Relaxed structures from a DFT study of these cases:
- the reaction La* + F* + Htfac(g) → La(tfac)* + HF(g) (tfac = trifluoroacetylacetonate) at a top La atom (originally bonded to 9 F) on LaF3(0001)
- the reaction La(tfac)* + 2 F* → La vacancy + LaF2(tfac)(g) (tfac = trifluoroacetylacetonate) at a top La atom (originally bonded to 9 F) on LaF3(0001)
- the reaction La* + 3 F* → La vacancy + LaF3(g) at a top La atom (originally bonded to 9 F) on LaF3(0001)
- the reaction La* + 3 F* + Htfac(g) → La vacancy + LaF2(tfac)(g) + HF(g) (tfac = trifluoroacetylacetonate) at a top La atom (originally bonded to 9 F) on LaF3(0001)
- the etch reaction LaF3(s) + Htfac(g) → LaF2(tfac)(g) + HF(g) (tfac = trifluoroacetylacetonate) of bulk LaF3 (P-3c1)
- a top La atom (originally bonded to 9 F) carrying 1 tfac (the surface has 1 F fewer; tfac = trifluoroacetylacetonate) on LaF3(0001)

They can include metastable forms and reference structures, such as a clean host or a free molecule. Learned potentials proposed many of the starting structures, and made any amorphous part.

A slab (C5F83H4La27O2), relaxed in r2SCAN+rVV10 with the first 24 atoms held:
121
Lattice="12.3864 0 0 6.1932 10.727 0 0 0 30" pbc="T T F"
F 9.851 0.834 6.003
F 6.738 0.966 6.004
F 1.99 1.778 6.003
F 3.66 4.408 6.004
F 12.938 4.535 6
F 8.18 5.353 6.004
F 9.845 7.982 6
F 6.738 8.114 6.003
F 14.376 8.937 6
F 10.323 3.577 6.57
F 16.513 7.152 6.57
F 10.322 10.725 6.57
F 0 0 7.025
F 6.193 3.575 7.03
F 12.386 7.151 7.018
La 8.314 2.275 7.205
La 4.007 2.389 7.205
La 12.455 2.486 7.204
La 14.505 5.848 7.205
La 10.198 5.968 7.205
La 6.259 6.062 7.205
La 8.312 9.424 7.204
La 16.392 9.543 7.204
La 12.455 9.638 7.205
F 8.257 0 8.009
F 2.065 3.576 8.003
F 8.257 7.15 8.005
F 2.267 0.897 8.433
F 5.832 1.16 8.415
F 10.478 1.521 8.417
F 8.474 4.47 8.417
F 12.028 4.737 8.413
F 4.279 5.099 8.417
F 14.652 8.05 8.41
F 5.832 8.31 8.407
F 10.476 8.664 8.408
F 8.124 2.13 9.608
F 12.684 2.404 9.615
F 3.969 2.639 9.609
F 14.311 5.701 9.604
F 6.487 5.969 9.6
F 10.176 6.203 9.606
F 8.12 9.267 9.604
F 12.669 9.54 9.615
F 16.368 9.781 9.602
F 4.119 0.007 10.371
F 10.33 3.571 10.408
F 16.512 7.15 10.38
La 6.181 1.152 10.845
La 10.285 1.212 10.839
F 6.191 3.58 10.849
La 12.386 4.729 10.84
La 4.089 4.788 10.842
La 8.301 4.791 10.841
La 6.19 8.295 10.82
La 10.28 8.372 10.829
La 14.495 8.367 10.83
F 6.204 10.725 10.85
La 2.111 1.228 10.875
F 12.387 7.162 10.861
F 14.451 3.582 11.328
F 8.257 7.157 11.284
F 14.446 10.725 11.288
F 5.911 5.984 12.045
F 4.239 2.116 12.067
F 12.147 2.381 12.074
F 8.408 2.62 12.068
F 10.446 5.714 12.06
F 14.599 6.183 12.052
F 16.641 9.298 12.052
F 12.047 9.587 12.082
F 8.447 9.784 12.064
F 6.555 8.32 13.243
F 14.264 8.638 13.24
F 10.148 0.909 13.256
F 6.534 1.176 13.256
F 3.971 4.498 13.28
F 12.697 4.768 13.268
F 8.11 5.101 13.254
F 10.124 8.057 13.274
F 1.93 1.442 13.402
F 10.314 3.564 13.65
F 16.5 7.18 13.613
F 4.097 0.031 13.801
La 6.097 6.069 14.444
La 8.373 2.379 14.471
La 12.299 2.486 14.469
La 10.263 5.833 14.464
La 14.562 5.995 14.451
La 16.463 9.431 14.457
La 8.367 9.499 14.455
La 12.309 9.627 14.481
La 4.136 2.331 14.55
F 6.23 3.604 14.602
F 12.367 7.144 14.692
F 6.205 10.712 14.65
F 14.422 3.601 15.066
F 8.243 7.139 15.084
F 14.473 10.714 15.059
F 5.615 8.101 15.648
F 5.774 0.914 15.677
F 10.387 1.766 15.677
F 8.746 4.392 15.675
F 11.806 4.513 15.692
F 4.167 5.497 15.664
F 14.898 8.016 15.658
F 10.371 8.929 15.704
O 2.525 0.855 16.042
O 4.327 2.95 16.903
F 7.654 9.398 17.106
C 2.365 0.851 17.316
F 12.461 0.301 17.491
C 7.501 10.575 17.782
C 3.908 2.659 18.034
C 2.941 1.635 18.281
H 4.712 4.423 18.911
F 7.535 10.282 19.078
C 4.471 3.404 19.21
H 2.642 1.46 19.303
H 5.403 2.915 19.509
H 3.8 3.402 20.067

A slab (C5F83H4La27O2), relaxed in r2SCAN+rVV10 with the first 24 atoms held:
121
Lattice="12.3864 0 0 6.1932 10.727 0 0 0 30" pbc="T T F"
F 9.851 0.834 6.003
F 6.738 0.966 6.004
F 1.99 1.778 6.003
F 3.66 4.408 6.004
F 12.938 4.535 6
F 8.18 5.353 6.004
F 9.845 7.982 6
F 6.738 8.114 6.003
F 14.376 8.937 6
F 10.323 3.577 6.57
F 16.513 7.152 6.57
F 10.322 10.725 6.57
F 0 0 7.025
F 6.193 3.575 7.03
F 12.386 7.151 7.018
La 8.314 2.275 7.205
La 4.007 2.389 7.205
La 12.455 2.486 7.204
La 14.505 5.848 7.205
La 10.198 5.968 7.205
La 6.259 6.062 7.205
La 8.312 9.424 7.204
La 16.392 9.543 7.204
La 12.455 9.638 7.205
F 8.259 0 8.007
F 2.064 3.574 8.01
F 8.255 7.152 8.013
F 2.273 0.899 8.409
F 5.838 1.156 8.433
F 10.469 1.524 8.413
F 8.47 4.471 8.417
F 12.025 4.727 8.413
F 4.275 5.099 8.407
F 14.663 8.051 8.413
F 5.836 8.308 8.411
F 10.472 8.669 8.411
F 8.116 2.126 9.615
F 12.667 2.372 9.604
F 3.98 2.639 9.604
F 14.303 5.71 9.598
F 6.475 5.949 9.602
F 10.182 6.207 9.607
F 8.11 9.298 9.615
F 12.684 9.53 9.609
F 16.375 9.791 9.602
F 4.14 0.004 10.356
F 10.315 3.572 10.395
F 16.515 7.154 10.368
La 2.113 1.208 10.829
La 10.29 1.215 10.838
La 12.382 4.719 10.841
La 4.091 4.797 10.819
La 8.295 4.787 10.839
La 6.188 8.293 10.831
La 10.296 8.377 10.845
La 14.491 8.364 10.841
La 6.198 1.132 10.875
F 6.186 3.566 10.886
F 12.391 7.15 10.887
F 6.201 10.72 10.902
F 2.069 3.571 11.275
F 8.258 7.157 11.281
F 14.457 10.723 11.32
F 14.627 6.181 12.041
F 16.617 9.279 12.048
F 4.235 2.082 12.063
F 12.109 2.42 12.057
F 8.392 2.587 12.072
F 10.436 5.699 12.063
F 5.924 5.985 12.052
F 12.096 9.591 12.065
F 8.493 9.796 12.08
F 3.937 4.461 13.239
F 6.531 8.38 13.242
F 10.191 0.919 13.267
F 1.902 1.487 13.275
F 12.738 4.745 13.254
F 8.093 5.051 13.254
F 10.156 8.053 13.257
F 14.283 8.594 13.277
F 6.475 1.194 13.396
F 10.313 3.585 13.65
F 4.162 7.146 13.614
F 4.175 0.015 13.804
La 14.591 5.992 14.44
La 16.499 9.417 14.45
La 4.044 2.309 14.455
La 8.386 2.408 14.468
La 12.299 2.493 14.463
La 10.262 5.858 14.468
La 6.129 6.054 14.458
La 8.379 9.564 14.481
F 12.391 7.103 14.635
La 12.336 9.555 14.552
F 12.389 0.019 14.729
F 6.174 3.575 14.657
F 8.297 0.007 15.046
F 8.238 7.143 15.042
F 14.442 3.593 15.068
F 4.202 5.383 15.644
F 2.553 0.861 15.706
F 10.378 1.825 15.693
F 8.717 4.429 15.673
F 11.81 4.52 15.676
F 15.066 7.949 15.66
F 5.685 8.107 15.66
F 10.289 8.857 15.68
O 5.68 0.97 16.038
O 12.787 9.087 16.91
F 4.307 2.978 17.101
C 5.752 1.112 17.313
F 6.41 3.375 17.486
C 5.406 2.528 17.777
C 12.739 9.6 18.038
C 6.137 0.223 18.28
H 13.42 7.776 18.91
F 5.135 2.646 19.073
C 13.123 8.77 19.23
H 6.128 0.567 19.304
H 13.945 9.247 19.768
H 12.283 8.704 19.926

A slab (C5F83H4La27O2), relaxed in r2SCAN+rVV10 with the first 24 atoms held:
121
Lattice="12.3864 0 0 6.1932 10.727 0 0 0 30" pbc="T T F"
F 9.851 0.834 6.003
F 6.738 0.966 6.004
F 1.99 1.778 6.003
F 3.66 4.408 6.004
F 12.938 4.535 6
F 8.18 5.353 6.004
F 9.845 7.982 6
F 6.738 8.114 6.003
F 14.376 8.937 6
F 10.323 3.577 6.57
F 16.513 7.152 6.57
F 10.322 10.725 6.57
F 0 0 7.025
F 6.193 3.575 7.03
F 12.386 7.151 7.018
La 8.314 2.275 7.205
La 4.007 2.389 7.205
La 12.455 2.486 7.204
La 14.505 5.848 7.205
La 10.198 5.968 7.205
La 6.259 6.062 7.205
La 8.312 9.424 7.204
La 16.392 9.543 7.204
La 12.455 9.638 7.205
F 8.26 -0.001 8.02
F 2.064 3.574 8.022
F 8.255 7.153 8.026
F 2.285 0.907 8.402
F 5.84 1.14 8.426
F 10.456 1.527 8.41
F 8.481 4.483 8.412
F 12.027 4.713 8.411
F 4.262 5.104 8.399
F 14.674 8.061 8.416
F 5.839 8.293 8.41
F 10.457 8.675 8.412
F 8.086 2.159 9.608
F 12.655 2.328 9.601
F 4.02 2.647 9.598
F 14.276 5.735 9.595
F 6.461 5.91 9.599
F 10.22 6.219 9.605
F 8.078 9.335 9.619
F 12.671 9.492 9.611
F 16.424 9.798 9.61
F 4.14 0 10.336
F 16.513 7.156 10.346
F 10.316 3.575 10.369
La 2.109 1.191 10.821
La 10.301 1.222 10.841
La 12.373 4.725 10.842
La 4.098 4.803 10.808
La 8.295 4.78 10.834
La 6.171 8.302 10.837
La 6.191 1.138 10.869
La 10.305 8.381 10.852
La 14.491 8.355 10.854
F 6.186 3.567 10.988
F 12.39 7.151 10.986
F 6.199 10.721 11.014
F 2.069 3.569 11.259
F 8.256 7.161 11.269
F 14.46 10.723 11.3
F 4.175 2.058 12.043
F 12.12 2.49 12.048
F 5.931 6.041 12.043
F 14.672 6.143 12.033
F 8.447 2.546 12.055
F 10.376 5.683 12.057
F 16.559 9.242 12.068
F 12.105 9.649 12.069
F 8.538 9.756 12.088
F 4.028 4.467 13.219
F 8.039 4.952 13.249
F 6.495 8.459 13.246
F 10.333 0.913 13.26
F 1.852 1.415 13.262
F 12.666 4.857 13.264
F 10.293 8.052 13.28
F 14.204 8.469 13.294
F 6.403 1.301 13.367
F 10.31 3.58 13.64
F 4.173 7.137 13.634
F 4.151 0.014 13.799
La 4.031 2.315 14.413
La 8.373 2.435 14.447
La 6.125 6.029 14.446
La 14.583 6.006 14.435
La 12.268 2.448 14.459
La 10.307 5.837 14.468
La 16.526 9.405 14.49
La 8.365 9.581 14.494
La 12.291 9.539 14.551
F 8.279 0.016 14.817
F 6.184 3.571 14.798
F 12.392 7.101 14.85
F 0.006 0 14.86
F 8.262 7.139 14.932
F 14.421 3.592 14.973
F 4.188 5.289 15.645
F 2.535 0.915 15.696
F 10.324 1.816 15.679
F 11.802 4.445 15.685
F 8.734 4.455 15.675
F 15.125 7.905 15.665
F 5.727 8.046 15.666
F 10.274 8.894 15.714
O 5.555 1.018 15.991
O 13.149 9.464 16.841
H 5.221 3.484 16.997
C 5.979 1.468 17.111
F 16.031 10.014 17.316
C 13.698 10.327 17.55
C 5.257 2.644 17.696
C 7.069 0.908 17.792
H 4.225 2.334 17.895
C 15.011 9.874 18.222
H 7.505 1.457 18.613
H 5.701 2.985 18.627
F 14.976 8.602 18.59
F 15.35 10.615 19.283

A slab (C5F83H4La27O2), relaxed in r2SCAN+rVV10 with the first 24 atoms held:
121
Lattice="12.3864 0 0 6.1932 10.727 0 0 0 30" pbc="T T F"
F 9.851 0.834 6.003
F 6.738 0.966 6.004
F 1.99 1.778 6.003
F 3.66 4.408 6.004
F 12.938 4.535 6
F 8.18 5.353 6.004
F 9.845 7.982 6
F 6.738 8.114 6.003
F 14.376 8.937 6
F 10.323 3.577 6.57
F 16.513 7.152 6.57
F 10.322 10.725 6.57
F 0 0 7.025
F 6.193 3.575 7.03
F 12.386 7.151 7.018
La 8.314 2.275 7.205
La 4.007 2.389 7.205
La 12.455 2.486 7.204
La 14.505 5.848 7.205
La 10.198 5.968 7.205
La 6.259 6.062 7.205
La 8.312 9.424 7.204
La 16.392 9.543 7.204
La 12.455 9.638 7.205
F 14.45 3.577 8.013
F 8.259 7.152 8.013
F 14.45 10.724 8.012
F 2.273 0.898 8.413
F 5.836 1.153 8.432
F 10.469 1.519 8.409
F 8.474 4.476 8.42
F 12.02 4.723 8.412
F 4.273 5.102 8.425
F 14.668 8.054 8.397
F 5.839 8.309 8.41
F 10.464 8.669 8.405
F 8.114 2.127 9.605
F 12.666 2.37 9.607
F 3.979 2.641 9.608
F 14.275 5.739 9.599
F 6.49 5.965 9.606
F 10.2 6.214 9.608
F 8.111 9.292 9.619
F 12.668 9.498 9.602
F 16.383 9.783 9.599
F 4.135 0.014 10.357
F 10.307 3.569 10.391
F 4.135 7.141 10.362
La 2.115 1.218 10.847
La 10.284 1.211 10.829
La 12.366 4.724 10.841
La 8.293 4.794 10.849
La 6.185 8.289 10.835
La 14.499 8.346 10.807
La 10.282 8.382 10.824
La 6.186 1.163 10.872
F 6.189 3.583 10.867
La 4.091 4.786 10.856
F 6.202 10.72 10.92
F 12.382 7.158 10.96
F 14.441 3.583 11.287
F 8.264 7.162 11.296
F 14.44 10.712 11.294
F 14.653 6.157 12.038
F 16.598 9.277 12.043
F 12.069 9.632 12.046
F 4.236 2.12 12.07
F 12.107 2.436 12.059
F 8.373 2.581 12.058
F 10.399 5.685 12.059
F 5.916 5.993 12.065
F 8.505 9.775 12.091
F 10.17 0.906 13.235
F 6.54 8.369 13.24
F 14.215 8.527 13.22
F 1.891 1.482 13.27
F 3.983 4.491 13.307
F 12.674 4.823 13.266
F 8.085 5.037 13.274
F 10.26 8.059 13.273
F 6.453 1.193 13.379
F 10.314 3.554 13.637
F 16.525 7.201 13.624
F 4.14 0.01 13.798
La 14.572 6.021 14.438
La 16.483 9.447 14.442
La 12.286 9.503 14.414
La 8.377 2.409 14.454
La 12.305 2.472 14.463
La 10.272 5.816 14.467
La 6.102 6.068 14.492
La 8.365 9.549 14.493
La 4.047 2.296 14.55
F 12.38 0.006 14.674
F 6.21 3.578 14.662
F 12.376 7.104 14.807
F 14.411 3.619 15.016
F 8.26 7.141 15.035
F 14.43 10.716 14.969
F 14.888 8.091 15.649
F 2.463 0.832 15.702
F 10.363 1.727 15.66
F 8.78 4.39 15.685
F 11.784 4.463 15.69
F 4.126 5.611 15.671
F 5.684 8.164 15.653
F 10.364 8.876 15.707
O 5.677 0.729 16.004
O 4.499 3.13 16.802
C 6.277 0.859 17.124
H 13.766 9.863 17.066
F 6.427 5.319 17.257
C 5.516 3.151 17.519
C 13.058 10.352 17.74
C 6.392 2.092 17.782
H 12.236 9.653 17.928
C 5.81 4.512 18.181
H 7.083 2.181 18.607
F 4.707 5.129 18.575
H 13.563 10.558 18.681
F 6.647 4.432 19.221

A molecule (C5F5H4LaO2), relaxed in r2SCAN+rVV10:
17
C5F5H4LaO2
La -2.433 0.027 1.683
F -2.47 -0.94 3.557
F -4.136 1.142 1.133
O -1.313 -1.149 -0.091
C -0.216 -0.988 -0.7
C 0.034 -2.052 -1.78
F 1.195 -1.887 -2.431
F 0.047 -3.274 -1.226
F -0.951 -2.025 -2.689
C 0.739 -0.001 -0.504
C 0.621 1.028 0.456
C 1.713 2.044 0.579
O -0.368 1.154 1.236
H 1.622 -0.022 -1.122
H 2.087 2.04 1.605
H 1.294 3.037 0.402
H 2.535 1.868 -0.11
